Crystal	Space group	Functional	Enthalpy of mixing ΔH_mix from the R-3m end members Pb4SSe3 and Pb4STe3 [meV atom⁻¹]
Pb8S2Te5Se	P2/m	DFT (r2SCAN)	4.758